Calculated properties

diamond (C), O–Sn complex (O<sub>C</sub>–Sn<sub>C</sub>), charge -1, spin 1/2, about C1 symmetry, nucleus: C with 4 C at 1.52 to 1.55 Å, 2.3 Å from the atom with the most spin / DD-PBE0 on HSE06 geometries / ¹³C Fermi contact term a: 22.3 MHz / b(¹³C) (where A∥ = a + 2b): 2.38 MHz / spin-up minus spin-down electron count in the atom's Voronoi cell: 0.020 electrons
4H-SiC (P63mc), Ge on Si's site next to O on C's site, 4H polytype, charge +1, spin 1/2, on the hexagonal site of C and the quasi-cubic site of Si, about Cs symmetry, nucleus: C with 3 Si at 1.86 to 1.87 Å and 1 Ge at 1.93 Å, 1.93 Å from the atom with the most spin / r2SCAN on HSE06 geometries (remark: in a test radical the isotropic part was over 25% off the all-electron value) / ¹³C Fermi contact term a: 16.5 MHz / b(¹³C) (where A∥ = a + 2b): 5.71 MHz